DFT results

[r2SCAN] LaCoSn3 in I4mm, no. 107: states at the Fermi level per eV per atom of its element (La 5d) = 0.30, states at the Fermi level per eV per atom of its element (La 4f) = 0.13, states at the Fermi level per eV per atom of its element (Co 3d) = 0.65, states at the Fermi level per eV per atom of its element (Sn 5s) = 0.052, states at the Fermi level per eV per atom of its element (Sn 5p) = 0.23
[r2SCAN] AgGa2Al5 in I4/mmm, no. 139: reflectance (450 nm) = 87 %, reflectance (550 nm) = 87 %, reflectance (633 nm) = 87 %, reflectance (650 nm) = 87 %
[r2SCAN] AuSn3 in I4/mmm, no. 139: mean Bader charge (Au) = -0.88 e, mean Bader charge (Sn) = 0.29 e
[r2SCAN] BaMgCu2Si2 in P-3m1, no. 164: quadrupole coupling size (Mg) = 2.57 MHz, highest NQR line (Mg) = 0.771 MHz, field gradient Vzz (Cu) = 2.49 ×10²¹ V/m², field gradient's asymmetry (Cu) = 0.00, quadrupole coupling size (Cu) = 13.3 MHz, highest NQR line (Cu) = 6.63 MHz
[r2SCAN] CaAuGa3 in Cmcm, no. 63: interband ε2 (0.5 eV) = 61, interband ε2 (0.75 eV) = 43, interband ε2 (1 eV) = 29, interband ε2 (1.25 eV) = 21, interband ε2 (1.5 eV) = 21, interband ε2 (2 eV) = 15
[r2SCAN] Hg(AsF6)Cl in C2, no. 5: electron mass (along c) = 0.22 m_e, electron mass (along b) = 1.1 m_e, electron mass (normal to the bc plane) = 1.4 m_e
[r2SCAN] KMgBe2F8 in P-1, no. 2: calculated least direct gap = 1.24 eV
[r2SCAN+rVV10 shifted to the HSE06 gap] SrPd2F6 in C2/m: refractive index at 589 nm (at 14° from c) = 1.65, refractive index at 589 nm (at 18° from a) = 1.77, refractive index at 589 nm (along b) = 2.36
[r2SCAN] CsUO2(SeO3)Cl in P21/c, no. 14: distance to the next valence band = 0.00 eV
[HSE06] SmTbO2Te in I4mm (remark: 4f levels left out): calculated least direct gap = 2.97 eV, calculated band gap with spin-orbit coupling = 1.89 eV, calculated least direct gap with spin-orbit coupling = 2.69 eV
[r2SCAN+U+rVV10] Ag2CrCl6 in P-1: electrons per atom (filled shells, Ag 4d) = 9.7, band centre from the Fermi level (filled shells, Ag 4d) = -2.69 eV, electrons per atom (filled shells, Cr 3d) = 4.5, band centre from the Fermi level (filled shells, Cr 3d) = -2.96 eV, electrons per atom (filled shells, Cl 3p) = 5.4, band centre from the Fermi level (filled shells, Cl 3p) = -3.00 eV
[r2SCAN] Pd3AuAl2 in P21/m, no. 11: energy of formation = -0.74 eV per atom
[r2SCAN+rVV10] C13H11NO5 in P-1: elastic constant (C11) = 16.9 GPa, elastic constant (C12) = 5.8 GPa, elastic constant (C13) = 9.7 GPa, elastic constant (C22) = 67.2 GPa, elastic constant (C23) = 4.1 GPa, elastic constant (C33) = 43.6 GPa
[r2SCAN] Sc3Au2Zn in P-3m1, no. 164: unscreened plasma energy of free electrons = 3.63 eV, least unscreened plasma energy over polarisations = 3.05 eV, lowest plasmon = 12.38 eV, plasmonic quality −ε1/ε2 at 633 nm = 0.06, sunlight absorbed by an opaque piece = 45 %, daylight through a 10 nm film = 45 %
[r2SCAN+U] FrCuVF6 in Imma, no. 74: energy above hull = 0.0 meV/atom, density = 5.27 g/cm³, formation energy with spin-orbit coupling = -2.766 eV/atom
[r2SCAN] Ce2AuSi3 in P-6m2, no. 187: net moment = 0.00 μB per atom
[r2SCAN] ordered Sr0.5Ca0.5Ga in Amm2, no. 38 (remark: metallic, and in good metals electrons carry most of the heat): bulk over shear modulus = 1.65, longitudinal sound speed = 4.07 km/s, transverse sound speed = 2.36 km/s, mean sound speed = 2.62 km/s, Debye temperature = 254 K, minimum lattice thermal conductivity = 0.52 W/(m K)
[r2SCAN+rVV10] platinum ditelluride in R-3m, no. 166: field gradient Vzz (Te) = -5.02 ×10²¹ V/m², field gradient's asymmetry (Te) = 0.01
[HSE06] Ba2MnNbS6 in R-3m: calculated band gap = 0.00 eV
[r2SCAN+rVV10 shifted to the HSE06 gap] ordered RaBr0.5Cl1.5 in P-4m2, no. 115: onset of direct absorption at 1 per μm = 6.13 eV, calculated onset above band gap = 0.11 eV, onset of direct absorption at 10 per μm = 6.94 eV, direct absorption at 589 nm = 0.00 per μm, efficiency of an ideal solar cell 0.5 μm thick by direct absorption = 0.0 %
[r2SCAN+rVV10 shifted to the HSE06 gap] C12H7Cl2NO6 in Pc, no. 7: refractive index at long wavelengths = 1.85, electronic permittivity = 3.44, refractive index at 589 nm = 1.97, birefringence at long wavelengths = 0.497, birefringence at 589 nm = 0.662, onset of direct absorption at 1 per μm = 2.34 eV
[r2SCAN] Ca2Cu3Ga4Si in P-4m2, no. 115: interband ε2 (0.5 eV) = 62, interband ε2 (0.75 eV) = 63, interband ε2 (1 eV) = 30, interband ε2 (1.25 eV) = 15, interband ε2 (1.5 eV) = 9.4, interband ε2 (2 eV) = 16
[r2SCAN+rVV10] AgPd3Te6 in R3, no. 146: width of hyperbolic range = 0.00 eV, mean interband ε2 from 800 to 2500 nm = 52
[r2SCAN] Ni2Rh6Ga in C2/c, no. 15: calculated band gap = 0.00 eV